crystal & case & method & remark & result \\
\hline
sublimation 1/2 Ti2(C6H18N4Si)2(NMe2)4(s) → TiC10H30N6Si(g) (C6H18N4Si has SMILES CN(C)[Si]([N-2])(N(C)C)N(C)C) & molecular solid crystallizing in P-1, primitive cell containing 1 formula unit & r²SCAN-D4//rev-vdW-DF2 & the same calculation in rev-vdW-DF2 missed its lab check on differences between like compounds & electronic energy change on sublimation (no vibrational terms) 307.2 kJ/mol; ΔH_subl at T = 298 K 303.1 kJ/mol \\
methylated amorphous SiO2 with 2.8 Si-CH3/nm² and 1.4 OH/nm² (model of SiOCH) & reaction O-H* + RuCpEt(CO)2 → O-Ru(C5H5)(CO)2* + C2H6 (RuCpEt(CO)2 = dicarbonyl(cyclopentadienyl)(ethyl)ruthenium) at a full inhibitor layer of acetic acid (bound by AcOH + OH* → C2H3O2* + H2O; 0.7 per nm²), 10 Pa gas pressure, 1.45 nm² cell & transition-state theory on rev-vdW-DF2//r²SCAN+rVV10 & not checked against measurements; one patch of a glass that a learned potential made; the slab may have a lower form; with estimated vibrations & log10(k/s⁻¹) from the adsorbed state at 250 °C -8.3 \\